{"compound": "C dangling-bond center (C occupying an outermost-layer Si site, three back bonds to C) near the interface in model 4 of SiO2 on the (0001) and (000-1) faces of 4H-SiC", "system": "0.9 Å into the 4H-SiC from interface 1, the Si face, (0001), of 4H-SiC against SiO2, total charge 0, reaction: among the atoms of C• + NH3, a step that breaks Si-N and forms C-N", "method": "HISS", "remark": "one path at one site in one model; a more direct path may be much lower; not checked against measurements", "forward barrier [eV]": 1.04}
{"compound": "model 3 of the SiO2/Si(001) interface", "system": "Si dangling bond (backed by three Si, a model of the Pb1 centre) near the interface, 1.0 Å into the Si from interface 1, total charge 0, reaction: Si-H → bare Si + H in a nearby bond", "method": "HSE", "remark": "one path at one site in one model; this method missed its lab check", "forward barrier [eV]": 2.60, "reverse barrier [eV]": 0.56, "reaction energy (final less initial state) [eV]": 2.04}
{"compound": "N dangling bond (backed by two Si) near the interface of nitrided SiO2 on Si0.75Ge0.25(110) strained to Si", "system": "0.3 Å into the amorphous SiO2 from interface 2, total charge +1, reaction: N-H + H in a bond of the channel → bare N + H2", "method": "r²SCAN", "remark": "one path at one site in one model; a route with other bond changes is lower; not checked against measurements", "forward barrier [eV]": 2.24, "reverse barrier [eV]": 1.80}